DFT-HSE06 gives a carbon-on-oxygen substitution in monoclinic zirconia [P2_1/c, no. 14] (charge -1, spin 1/2, on the O site with 4 Zr at a mean 2.21 Å, about C1 symmetry, nucleus: Zr with 6 O at 2.10 to 2.25 Å and 1 C at 2.24 Å, 2.24 Å from the atom with the most spin) (remark: this charge is never the stable one; the isotropic part lacks core polarization) an anisotropic component (A∥ − A_iso)/2 of the ⁹¹Zr hyperfine tensor of 0.55 MHz.